Simulation summary

Compound; Space group; Method; Remark; Result
Ga₂BAlN₃P; No. 6; TASK; -; direction-averaged hole mass mh (harmonic mean) 0.414 m0
PbGeO₄; No. 109; SCAN+rVV10; doubtful: the gap is so narrow that the bands may be inverted; direction-averaged hole mass mh (harmonic mean) 1.500 m0
Y₂O₂ClI; No. 99; DFT-r2SCAN; doubtful; direction-averaged hole mass mh (harmonic mean) 0.721 m0
BeHgMgTe3; Imm2; DFT-r2SCAN; -; direction-averaged hole mass mh (harmonic mean) 0.286 m0
Zn₃Mg₂Se₂Te₃; No. 160; DFT-r2SCAN; -; direction-averaged hole mass mh (harmonic mean) 0.313 m0
Sn₂TeSe₂S₄; No. 5; DFT (LDA); doubtful: the gap is so narrow that the bands may be inverted; direction-averaged hole mass mh (harmonic mean) 0.465 m0
ZnCs₂F₄; No. 139; DFT-HSE06; doubtful; direction-averaged hole mass mh (harmonic mean) 4.729 m0
Rb2AuCl; Cmcm; DFT-r2SCAN; -; direction-averaged hole mass mh (harmonic mean) 0.806 m0
Ta₂AlLuO₈; No. 10; DFT-PBEsol; -; "direction-averaged hole mass mh (harmonic mean) 2.314 m0; Voigt–Reuss–Hill shear modulus 100.7 GPa; E_VRH 260.2 GPa; Poisson's ratio (Voigt–Reuss–Hill average) 0.292; isotropic aggregate VP 6.402 km/s"
ordered Ba₀.₁₂₅Sr₀.₈₇₅Ge₂; No. 6; DFT-PBEsol; doubtful: the gap is so narrow that the bands may be inverted; direction-averaged hole mass mh (harmonic mean) 0.246 m0
SnPtS4; P-3m1; r2SCAN+D3(BJ); -; direction-averaged hole mass mh (harmonic mean) 1.168 m0
NaLi3HfS4; P-43m; r2SCAN+D3(BJ); -; "direction-averaged hole mass mh (harmonic mean) 1.938 m0; maximum phonon frequency at Γ (simulation cell) 457.4 1/cm"
MgCaCs₂P₂; No. 115; DFT-PBEsol; -; "direction-averaged hole mass mh (harmonic mean) 1.580 m0; Voigt–Reuss–Hill shear modulus 15.68 GPa; E_VRH 38.84 GPa; stiffness matrix element C11 54.78 GPa; stiffness matrix element C12 14.15 GPa"
MoVF₆; No. 148; DFT-r2SCAN; doubtful; direction-averaged hole mass mh (harmonic mean) 5.915 m0
thallium lead triiodide (TlPbI₃); No. 140; DFT-PBEsol; -; direction-averaged hole mass mh (harmonic mean) 0.200 m0
CaClI; No. 12; EV93; doubtful; direction-averaged hole mass mh (harmonic mean) 1.407 m0
Zr₃GeO₈; No. 47; vdW-DF-cx; -; direction-averaged hole mass mh (harmonic mean) 2.076 m0
Sb₃AsO₄F₄; No. 1; rVV10; doubtful; direction-averaged hole mass mh (harmonic mean) 1.218 m0
magnesium germanium nitride (MgGeN₂); No. 122; DFT-PBEsol; -; "direction-averaged hole mass mh (harmonic mean) 0.534 m0; Voigt–Reuss–Hill shear modulus 78.80 GPa; E_VRH 202.2 GPa; stiffness matrix element C11 243.9 GPa; stiffness matrix element C12 100.2 GPa"
MgAu₂SiO₄; No. 12; DFT-r2SCAN; -; direction-averaged hole mass mh (harmonic mean) 0.475 m0
CsRbSe; F-43m; rSCAN; doubtful; direction-averaged hole mass mh (harmonic mean) 2.332 m0
Cu2HgSiS4; I-42m; DFT-r2SCAN; -; direction-averaged hole mass mh (harmonic mean) 0.462 m0
Mn₂Sr₂BaO₈; No. 160; DFT-PBEsol; doubtful; direction-averaged hole mass mh (harmonic mean) 2.366 m0
Al₂TeSeAt₂; No. 2; r2SCAN+D3(BJ); doubtful; direction-averaged hole mass mh (harmonic mean) 0.609 m0